1. hexagonal vanadium(III) nitride (#187), dissolved Fe, rich limits from the elemental reference phases or the onset of spontaneous vacancy formation, neglecting secondary compound phases: PBEsol on r2SCAN geometries (remark: the same calculation in r2SCAN missed its lab check; this route is in doubt) equilibrium Ea for N-vacancy-assisted diffusion from the ground-state site, V-rich 5.47 eV, equilibrium activation energy Q for diffusion via N vacancies in the N-rich limit, measured from its lowest-energy site 13.74 eV